First-principles data

[r2SCAN+rVV10] single Mo atom on free-standing monolayer 1H-WS2 with a V_WS3 vacancy complex (one W and three neighbouring S, cut from the upper face), at the saddle point for penetration through the sheet (remark: the top is a crossing of two electronic states): height above the sheet's mid-plane = 0.21 Å, Bader charge of Mo = 0.96 e, shortest Mo-S distance = 2.37 Å, shortest Mo-W distance = 2.67 Å, deformation energy of the sheet = 1.35 eV
[rev-vdW-DF2] one gallium atom on an unsupported 1H-phase NbS2 monolayer with one sulfur vacancy on the upper side, adsorption minimum, atom coming from beneath the sheet (remark: the same calculation in r2SCAN+rVV10 missed its lab check): height above the sheet's mid-plane = -3.37 Å
[r2SCAN+rVV10] Ag/GaSe monolayer with one upper-face Se monovacancy (one Ag atom, no substrate), deposited from above, final relaxed position (remark: this method missed its lab check): height above the sheet's mid-plane = 2.44 Å
[r2SCAN+rVV10] Li adatom on free-standing O-doped 1H-MoTe2 monolayer (one upper-face Te replaced by O), adsorption minimum, atom coming from beneath the sheet (remark: this method missed its lab check): height above the sheet's mid-plane = -3.43 Å
[r2SCAN+rVV10] Mo adatom on a free-standing 1T-ZrS2 monolayer containing a single top-layer S vacancy, at the saddle point for penetration through the sheet (remark: the top is a crossing of two electronic states): height above the sheet's mid-plane = -0.58 Å, Bader charge of Mo = 0.32 e, shortest Mo-S distance = 2.23 Å, shortest Mo-Zr distance = 2.59 Å, deformation energy of the sheet = 4.24 eV
[r2SCAN+rVV10] Rh adatom on a free-standing 1T-HfS2 monolayer containing a single top-layer S vacancy, adsorption minimum, atom coming from beneath the sheet (remark: this method missed its lab check): height above the sheet's mid-plane = -1.46 Å
[r2SCAN+rVV10] one cesium atom on an unsupported 1H-phase WS2 monolayer with one sulfur vacancy on the upper side, at the saddle point for penetration through the sheet: height above the sheet's mid-plane = -0.69 Å, Bader charge of Cs = 0.55 e, Hirshfeld moment of Cs = 0.05 μB, net spin moment = 1 μB, shortest Cs-W distance = 2.60 Å, shortest Cs-S distance = 2.64 Å
[r2SCAN+rVV10] single Ir atom on a freestanding h-BN sheet, one layer thick, with one N atom removed, at the saddle point for penetration through the sheet: height above the sheet's mid-plane = -0.23 Å, Bader charge of Ir = -1.64 e, Hirshfeld moment of Ir = 0.00 μB, net spin moment = 0 μB, shortest Ir-B distance = 1.83 Å, deformation energy of the sheet = 4.23 eV
[r2SCAN+rVV10] Bi adatom on a free-standing 1T-SnS2 monolayer containing a single top-layer S vacancy, adsorption minimum, atom coming from beneath the sheet (remark: this method missed its lab check): height above the sheet's mid-plane = -2.95 Å
[r2SCAN+rVV10] one O atom on free-standing monolayer 1H-MoS2 with O in place of one S of the upper face, where it lands from below: height above the sheet's mid-plane = -2.94 Å, Bader charge of O = -1.16 e, magnetic moment in the PAW sphere of O = 0.00 μB, shortest distance from the guest O to the sheet's S = 1.47 Å, largest displacement of an atom of the sheet = 0.11 Å, net spin moment = 0.00 μB
[r2SCAN+rVV10] one Mo atom on a free-standing h-BN sheet, one layer thick, with a 21.8° grain boundary built from 5-7 dislocation cores with N-N bonds, deposited from above, final relaxed position (remark: this method missed its lab check): height above the sheet's mid-plane = 3.08 Å
[r2SCAN+rVV10] Pd adatom on free-standing O-doped 1H-MoS2 monolayer (one upper-face S replaced by O), adsorption minimum, atom coming from beneath the sheet (remark: this method missed its lab check): height above the sheet's mid-plane = -2.84 Å
[r2SCAN+rVV10] one Mo atom on free-standing monolayer 1H-MoSe2 with one Se vacancy in the upper face, where it lands from below (remark: this method missed its lab check): height above the sheet's mid-plane = -3.26 Å
[r2SCAN+rVV10] one ruthenium atom on an unsupported 1H-phase WS2 monolayer with one sulfur vacancy on the upper side, adsorption minimum, atom coming from beneath the sheet (remark: this method missed its lab check): height above the sheet's mid-plane = -2.71 Å
[rev-vdW-DF2] one molybdenum atom on an unsupported 1H-phase TaS2 monolayer with one sulfur vacancy on the upper side, at the saddle point for penetration through the sheet: height above the sheet's mid-plane = -0.92 Å, Bader charge of Mo = 0.81 e, Hirshfeld moment of Mo = 0.00 μB, net spin moment = 0 μB, shortest Mo-S distance = 2.36 Å, shortest Mo-Ta distance = 2.67 Å
[r2SCAN+rVV10] Na adatom on free-standing O-doped 1H-WS2 monolayer (one upper-face S replaced by O), deposited from above, final relaxed position (remark: this method missed its lab check): height above the sheet's mid-plane = 3.14 Å
[r2SCAN+rVV10] one Ir atom on free-standing monolayer 1T-ZrS2 with one S vacancy in the upper face, at the transition state for passing through: height above the sheet's mid-plane = 0.25 Å, Bader charge of Ir = -0.77 e, Hirshfeld moment of Ir = 0.53 μB, net spin moment = 1 μB, shortest Ir-S distance = 2.42 Å, shortest Ir-Zr distance = 2.47 Å
[r2SCAN+rVV10] single Al atom on free-standing monolayer 1H-WSe2 with a V_WSe3 vacancy complex (one W and three neighbouring Se, cut from the upper face), adsorption minimum, atom coming from beneath the sheet (remark: this method missed its lab check): height above the sheet's mid-plane = -1.16 Å
[r2SCAN+rVV10] single Zn atom on free-standing monolayer 1H-WS2 with a V_WS3 vacancy complex (one W and three neighbouring S, cut from the upper face), deposited from above, final relaxed position (remark: this method missed its lab check): height above the sheet's mid-plane = 0.14 Å
[rev-vdW-DF2] one cesium atom on an unsupported 1H-phase TaS2 monolayer with one sulfur vacancy on the upper side, adsorption minimum, atom coming from beneath the sheet (remark: the same calculation in r2SCAN+rVV10 missed its lab check): height above the sheet's mid-plane = -4.12 Å
[r2SCAN+rVV10] Ni adatom on free-standing O-doped 1H-MoTe2 monolayer (one upper-face Te replaced by O), deposited from above, final relaxed position (remark: this method missed its lab check): height above the sheet's mid-plane = 0.77 Å
[rev-vdW-DF2] one Zn atom on free-standing monolayer 1H-TaS2 with O in place of one S of the upper face, at the transition state for passing through: height above the sheet's mid-plane = 0.06 Å, Bader charge of Zn = 0.69 e, Hirshfeld moment of Zn = 0.00 μB, net spin moment = 0 μB, shortest Zn-O distance = 1.99 Å, shortest Zn-S distance = 2.30 Å
[r2SCAN+rVV10] Ni/GaSe monolayer with one upper-face Se monovacancy (one Ni atom, no substrate), at the global energy minimum: height above the sheet's mid-plane = 0.53 Å, Bader charge of Ni = -0.53 e, Hirshfeld moment of Ni = 0.00 μB, net spin moment = 0 μB, shortest Ni-Ga distance = 2.24 Å
[r2SCAN+rVV10] single Zn atom on free-standing monolayer 1H-MoSe2 with a V_MoSe3 vacancy complex (one Mo and three neighbouring Se, cut from the upper face), at the saddle point for penetration through the sheet: height above the sheet's mid-plane = -0.40 Å, Bader charge of Zn = 0.56 e, Hirshfeld moment of Zn = 0.00 μB, net spin moment = 0 μB, shortest Zn-Se distance = 2.32 Å, deformation energy of the sheet = 1.01 eV